DFT results

| crystal | case | method | remark | result |
|---|---|---|---|---|
| aqueous-phase scission of the silicon–oxygen bond in Si(OH)3-OSi(OH)3 (a molecular model for SiO2) by H3PO4 | extra explicit waters: 4, etchant: 1 M, mechanism: associative | ωB97M-V/C-PCM//B3LYP-D4 | this method missed its lab check; the change with temperature is unreliable | decadic logarithm of the Eyring–Polanyi rate per bond in s⁻¹ at 80 °C with etchant at 1 mol dm⁻³ -0.4; decadic logarithm of the Eyring–Polanyi rate per bond in s⁻¹ at 160 °C with etchant at 1 mol dm⁻³ -0.2 |
| oxidation by H2O2(aq) combined with F⁻ of the silicon-germanium bond in the SiH(OH)2-GeH3 cluster used to model SiGe | 3 extra explicit H2O, preassociated etchant at 1 mol/L, multistep oxidation | LC-ωPBE-D3(BJ)/SMD//B3LYP-D4 | this method missed its lab check; the change with temperature is unreliable; ωB97M-V's barriers for Ge and SiGe are far above those from measured etch rates | log₁₀(k_TST/s⁻¹) per bond (80 °C, [preassociated etchant] = 1 M) -1.2 |